Calculated properties

## [Ge(C₆H₅O)(OH)₄]⁻(aq), trigonal bipyramidal, singlet, ligand bound by 1 phenolic O; ligand, in any protonation state: phenolate
B3LYP-D4/C-PCM with no outer waters results
bond length from Ge to the ligand's phenolic O: 1.945 Å
shortest bond length from Ge to hydroxide: 1.817 Å
longest bond length from Ge to hydroxide: 1.872 Å